Simulation summary

Q: What does DFT (PBEsol) give for CaCo4O8 (space group R-3m, #166) (+2% uniaxial deformation along [0001], cell otherwise fixed)?
A: The average nearest-neighbour interatomic distance is 1.911 angstrom, the shortest O–X distance (X in the first shell) is 1.856 angstrom and the maximum first-shell O–neighbour separation r_max is 1.887 angstrom.

Task: estimate the DFT (PBEsol) result for KRbAu2O4 (space group Amm2, #38) ((001) plane strained biaxially by -3%, remaining dimensions unchanged) (remark: doubtful).
Answer: average nearest-neighbour interatomic distance 2.176 angstrom

Task: estimate the r2SCAN meta-GGA result for RbScHf2O6 (space group Amm2) (on the lattice of KScHf2O6).
Answer: average nearest-neighbour interatomic distance 2.087 angstrom and mean bond length between the Rb site and its 20 nearest neighbours 3.240 angstrom

Task: estimate the DFT-LDA result for a sheet of ZrSnS4.
Answer: average nearest-neighbour interatomic distance 2.530 angstrom, thickness excluding van der Waals radii 2.916 angstrom, lattice parameter a 3.601 angstrom, b lattice parameter 6.334 angstrom and mean bond length between the S site and its 3 nearest neighbours 2.552 angstrom